Calculated properties

Calculations on a surface Si atom (bonded to H and 3 O; 1.4 Å below the adsorbate-free surface's top heavy atom) beside reacted SiH3(NMe2) (split into C2H8NSi (on O) and H (on Si)) on dried amorphous SiO2, with strained, exposed Si and 1.4 free OH per nm² (coverage 0.69 per nm²) with r2SCAN ΔSCF on r2SCAN+rVV10 geometries (remark: its lab check passed, but had no case like this; one small patch, and a learned potential made the glass; the surface is metastable, as it has a lower form; other products may be lower) yield a Si 2p3/2 core-level binding energy (CLBE, from the surface's pre-adsorption vacuum level, aligned to one measured peak) of 108.43 eV, a ΔEB(Si 2p3/2) relative to the substrate line of -0.38 eV, a Si 2p3/2 CLS in the initial-state approximation, relative to the substrate peak of -0.34 eV and a final-state relaxation term in BE(Si 2p3/2) − BE(substrate Si 2p3/2) of -0.04 eV. Calculations on a Si atom (in C6H18N3Si; bonded to 3 N, and to N of the surface) of the adsorbed product of the step N-H* + SiH(NMe2)3 → N-Si(NMe2)3* + H2 on β-Si3N4 (0001) with surface densities of 6.0 nm⁻² for NH2 and 6.0 nm⁻² for NH (surface coverage 0.67 nm⁻²) with HSE06 ΔSCF on r2SCAN+rVV10 geometries (remark: its lab check passed, but had no case like this; the product may have lower forms) yield a Si 2p3/2 core-level binding energy (CLBE, from the surface's pre-adsorption vacuum level, aligned to one measured peak) of 105.27 eV and a ΔEB(Si 2p3/2) relative to the substrate line of 0.59 eV. With HSE06 ΔSCF on r2SCAN+rVV10 geometries, we obtain for a surface Si atom (bonded to 3 Ge, and to N of the adsorbate; 0.4 Å below the adsorbate-free surface's top heavy atom) beside reacted HfCp(NMe2)3 (split into C9H17HfN2 (on Ge) and C2H6N (on Si)) on clean p(2×2)-reconstructed Si0.5Ge0.5(100) surface with asymmetric dimers (surface coverage 0.82 nm⁻²) (remark: its lab check passed, but had no case like this; one random arrangement of the alloy; other products may be lower) a Si 2p3/2 core-level binding energy (CLBE, from the surface's pre-adsorption vacuum level, aligned to one measured peak) of 104.61 eV and a ΔEB(Si 2p3/2) relative to the substrate line of 0.39 eV.